Simulation summary

Q: What does r²SCAN give for a C dangling bond (backed by three Si, a C adatom over a second-layer C) near the interface of nitrided SiO2 on the polar faces of 4H-SiC (0.5 Å into the amorphous SiO2 from interface 1, the Si face, (0001), of 4H-SiC against nitrided SiO2, total charge 0, reaction: C• + H2 → C-H + H) (remark: one path at one site in one model; the same calculation in HSE06 missed its lab check)?
A: The formation energy of the initial state from the neutral dangling bond and gas-phase H₂ is 0.00 eV, the transition-state energy, ETS, with the bare neutral dangling bond and H₂ in the gas phase as the energy zero is 0.34 eV, the final-state energy relative to the isolated neutral dangling bond and gas-phase H₂ is 0.04 eV and the ΔE of reaction, isolated reactants to isolated products is 0.11 eV.